- GaV3O9 [C2/c]: HSE complexity factor of the electrons in HSE06 1.5, electron mass in HSE06, in the lightest direction 2.81 mₑ, electron mass in HSE06, in the heaviest direction 5.41 mₑ, least vertical distance from the electrons' band to the next, near its edge, in HSE06 0.09 eV, assured complexity factor of the electrons in HSE06 1.5, assured density-of-states mass of the electrons in HSE06 5.28 mₑ
- C2Nb2V [C2/m]: r²SCAN formation energy -0.58 eV per atom
- La2MgSi2(110) surface [P4/mbm]: r²SCAN (remark: on (110), with the saddle 2.26 eV below the gas) barrier to splitting gaseous CO2 in r2SCAN 0.00 eV
- Y2PtGe [P21/m]: r²SCAN bulk modulus 96 GPa
- AsCuTl2(0001) surface [R3m]: RPBE (remark: on the second side of (0001), next to As, Cu and Tl) energy of O2's fragments side by side in RPBE -1.89 eV
- LiPdPt6 [Fm-3m], (111) surface: RPBE (remark: on the LiPt3 side of (111), nearest to Pt) barrier to splitting gaseous O2 in RPBE 0.03 eV
- Cd2O8Ti3 [C2/m]: HSE calculated band gap 4.12 eV
- orthorhombic ZnSb [Pbca], (010) surface: r²SCAN+rVV10 surface energy 0.58 J/m²